DFT results

formula & symmetry & system & method & remark & result \\
\hline
isolated Co adatom on Ta(110) with 25% Ge in the top layer & - & - & PBEsol & not checked against measurements; the adatom is metastable, as it's lower once it enters or rearranges the surface; it may sink or react before it hops; the clean slab's structure differs between functionals; the added element's arrangement is assumed & exchange diffusion barrier with a surface atom 0.275 eV \\
a-SiO2 with 1.4 free OH/nm² & - & one impact of a neutral 5 eV F atom, incident along the normal, aimed at a point 0.1 Å from the highest Si atom, on a line that passes 1.28 Å from O at the top and 1.96 Å from H 0.1 Å above the top, slab at 0 K, at the moment of the greatest force on the projectile & PBEsol on r2SCAN geometries & not checked against measurements; one trajectory, not a mean; a learned potential made the glass & potential energy referenced to the undisturbed surface and a distant projectile 1.46 eV \\
orthorhombic IrSi & #62 & Ga_Si & RPBE on r2SCAN geometries & not checked against measurements & defect formation energy of dissolved Ga, chemical potentials fixed by bulk Ga and bulk Si 0.85 eV \\
gas-phase protolysis Ni(Me-amd)2 + N2H4 → Ni(Me-amd)(NH2NH) + HMe-amd & - & HMe-amd: N,N'-dimethylacetamidine, Me-amd: N,N'-dimethylacetamidinate & ωB97X-D3(BJ) & - & ΔrS(298 K, 1 bar) 23.8 J/(mol K); ZPE contribution to the enthalpy of reaction 3.6 kJ mol⁻¹ \\
Cl replacing Co at the coincidence-site interface joining the (001) face of B20 CoSi to the (110) face of body-centred cubic Ta & - & one impurity atom per 1.15 nm², near-coincidence match of 6:15 surface cells, in-plane rotation 1°, misfit accommodated by straining the tantalum 2.7% and -3.2% & PBEsol & the same calculation in r2SCAN missed its lab check; an idealized interface, with no sites tried inside the Ta; the interface was relaxed in a higher electronic state; the conductor would break within itself first & Rice-Wang change in work of separation per solute atom, solute on the CoSi fracture surface (negative if embrittling) -3.14 eV \\
MoBr4* on Si-terminated tetragonal MoSi2(112) with Br* preadsorbed at 6.5 nm⁻² & - & slab area 1.24 × 10⁻¹⁴ cm² per cell & rev-vdW-DF2 & this method missed its lab check on clean surfaces; the surface itself rearranges; the layer has a lower arrangement that the search missed & surface binding energy of the adsorbate, Eb (negative if bound) -0.48 eV \\
amorphous oxide of In and Ga in the atomic ratio 1:2 & - & Ga atom (bonded to 4 O; 3.14 Å from the defect) at an O vacancy holding one H (charge +1; as H on metal; the missing O was bonded to 2 In and 1 Ga; nearest metals Ga at 1.9 Å, In at 2.7 Å, Ga at 3.0 Å, Ga at 3.2 Å and In at 3.2 Å) & HSE06 on r2SCAN geometries & such values missed their lab check; a learned potential made the glass; the sign means little, as η is near 1 & ⁷¹Ga NMR quadrupolar coupling parameter C_Q -13.9 MHz \\
rutile GeO2 & - & Os_Ge, charge 0, spin 1, about D2h symmetry, nucleus: Ge with 6 O at 1.86 to 1.91 Å, 3.46 Å from the atom with the most spin, mean of 4 alike & DD-PBE0 on HSE06 geometries & the isotropic part lacks core polarization & ⁷³Ge isotropic HF parameter a -3.25 MHz; ⁷³Ge axial hyperfine parameter b (defined by A∥ = a + 2b) -0.21 MHz \\
Al-doped polar orthorhombic HfO2 (Pca2₁) with Al on 12.5% of cation sites and charge-compensating vacancies on 3.12% of O sites & - & Hf28Al4O62 SQS (one configuration), (111) film strained biaxially by 0%, collective polarization reversal, anions crossing the cation planes, Pbcm-mediated & r2SCAN+rVV10 & not checked against measurements; a more distorted form of the stress-free polar phase is lower & polarisation switching barrier 180.2 meV per formula unit; energy offset of the reversed-polarization state from the starting state, without dopant migration 18.2 meV per formula unit; spontaneous polarization Ps (half the switched charge along c) 84.2 μC/cm²; spontaneous polarization along the film normal 49.0 μC/cm² \\
RuSi & Pm-3m & Ga on Si's site & optB86b-vdW on r2SCAN geometries & not checked against measurements; may not be converged with the cell's size & defect formation energy of dissolved Ga, chemical potentials fixed by bulk Ga and bulk Si 0.21 eV \\
LaAlO3 (amorphous) & - & reaction La-O + CH3OH → La-OCH3 + H-O of one molecule with one La-O bond, at a representative 2.68 Å La–O bond, with the attacked La coordinated by 6 O, and the leaving O by 1 Al and 3 La at 92°, 100° and 141° to that bond & transition-state theory on r2SCAN+rVV10 & not checked against measurements; a learned potential made the glass; other bonds change too; the attacked bond doesn't fully break; no tunnelling or back reaction & common logarithm of the preexponential factor A in s⁻¹ (T = 25 °C, zero-point contribution included) 15.5; common logarithm of the preexponential factor A in s⁻¹ (T = 400 °C, zero-point contribution included) 14.3; common logarithm of the preexponential factor A in s⁻¹ (T = 900 °C, zero-point contribution included) 14.0 \\
dissociation step [Mg(C4H5O6)(H2O)5]⁺ = [Mg(C4H4O6)(H2O)5] + H⁺ (aqueous) & - & ligand, in any protonation state: L-tartrate & r2SCAN-D4/SMD//B3LYP-D4 with no outer waters and a literature proton hydration energy & the same calculation in ωB97M-V/SMD missed its lab check; the method's mean absolute error on like measurements is 4.0 log units & ionisation constant pKa at 25 °C 0.6 \\
hydroxylated monoclinic-phase HfO2(001) at 7.6 bridging OH per nm² & - & reaction O-H* + O-InMe2* → (O)2InMe* + CH4 (later ligand exchange; following O-H* + InMe3 → O-InMe2* + CH4; the grafted In is bonded to two O of the surface), simulation box cross-sectional area: 1.06 nm2 & rev-vdW-DF2//r2SCAN+rVV10 & r2SCAN+rVV10 missed its lab check on barriers & activation energy 1.10 eV; reverse barrier from the adsorbed products 1.42 eV \\
gaseous TiC10H24N2O4 in the saturated vapor over solid Ti2(dmae)4(C2H4O2)2 (C2H4O2 has SMILES [O-]CC[O-]) & - & molecular solid, space group: P-1, formula units per primitive cell: 1 & r2SCAN-D4//rev-vdW-DF2 & the same calculation in rev-vdW-DF2 missed its lab check on differences between like compounds; melting and decomposition are ignored; this method overstates metal-organics' vapor pressures, on average over tenfold & equilibrium mole fraction at the temperature corresponding to a vapor pressure of 1 mmHg 0.87 \\
an extra Co atom in amorphous GeS2 & - & charge 0, mean over cells' lowest sites & r2SCAN & this method missed its lab check; a learned potential made the glass; the guest binds to a flaw of the glass in some cells & distance from Co to its nearest neighbor 2.24 angstrom \\
the aqueous cleavage of the Ta-O bond of TaO(OH)2-OTaO(OH)2 (a cluster model of Ta2O5) by H2PO4⁻ & - & 3 further explicit waters, etchant at 1 mol/L, a path on which the metal first binds the new group & ωB97M-V/SMD//B3LYP-D4 & this method missed its lab check; includes the metal's uptake of water; the metal may hold too few waters; forms with a further bridge, which can be much lower, were left out & product-complex free energy at 25 °C, referenced to the free reactants -82.4 kJ mol⁻¹ \\
(La, Ta) co-doped monoclinic ZrO2 (P21/c) with 6.25% La and 6.25% Ta on the cation sites & - & coherent with the (001) plane of the polar phase at -2% biaxial strain, in its own most stable orientation, one SQS supercell (Zr28La2Ta2O64) & PBEsol & not checked against measurements & film energy relative to the polar orthorhombic phase (Pca2_1) film -22.3 meV per formula unit \\
cubic Zn4SeS3 & #215 & Mo_i, alloy with ordered site occupancies & r2SCAN & the spin is unsure; a lower state may be missing & unpaired-spin count for q = +3 3; unpaired-spin count for q = +2 2; unpaired-spin count for q = +1 1; unpaired-spin count for q = 0 0.0; unpaired-spin count for q = -1 3; μ_Mo in the PAW sphere at defect charge state q = +3 2.37 μ_B \\
amorphous In-Ga-Zn oxide (In:Ga:Zn = 4:1:1) & - & In atom (bonded to 5 O at 2.10 to 2.34 Å), defect-free, quenched sample 5 & LAK on r2SCAN geometries & such values missed their lab check, which had only other elements; a learned potential made the glass & indium-115 quadrupolar coupling C_Q 190 MHz \\
adsorbate-free Rh(111) surface & - & ordered monolayer of the carboxylic acid C12H24O3 (R-COOH → RCOO* + ½ H2, R = 11-hydroxyundecyl) & rev-vdW-DF2 & not checked against measurements; a small difference, which magnifies errors & differential reaction energy per molecule from 4.02 to 4.60 molecules/nm² (negative = favorable) -1.6 eV; differential reaction energy per molecule from 4.60 to 5.36 molecules/nm² (negative = favorable) -1.4 eV \\
reaction Rh(acac)3* → Rh(acac)2* + acac* on Al/Rh-terminated RhAl(110) & - & acac: acetylacetonate & optB88-vdW//rev-vdW-DF2 & this method puts whole depositions too far uphill & reaction energy at infinite separation of the adsorbed species -1.84 eV \\
atomic N on the Si/Ti-terminated C54-TiSi2(131) surface & - & axes a < b < c, the most weakly bound atom of an adsorbed layer of 9.5 N atoms/nm² (7 per cell), with the others left on the surface, most stable site & rev-vdW-DF2 & the layer reconstructs the surface, and other reconstructions may be lower & vertical position of N above the clean surface's outermost atoms 0.60 angstrom; N–Si NN distance 1.68 angstrom; N–Ti NN distance 2.20 angstrom; distance d_N–N to the nearest neighbouring N of the overlayer 2.64 angstrom; net Bader charge of N -2.00 e \\
vapor-phase conversion of SiHCl3 and Ga(CH3)3 into SiCl3CH3 and GaH(CH3)2 by exchange of ligands & - & - & r2SCAN-D4//ωB97X-D3(BJ) & not checked against measurements & activation enthalpy at 298 K relative to the separated reactants on the singlet surface 81.3 kJ mol⁻¹ \\
fluorinated hexagonal La2O3(0001), with 15.0 F per nm² & - & band of the symmetric La-F stretch of F bonded to two La (mixed with the antisymmetric La-F stretch of F bonded to four La; antisymmetric La-F stretch of F bonded to three La; one mode per cell), 1.2 nm² cell & r2SCAN+rVV10 & one of several forms of this termination; less sure, as it couples to atoms that were held & relative contribution of the named vibration to the band 28 % \\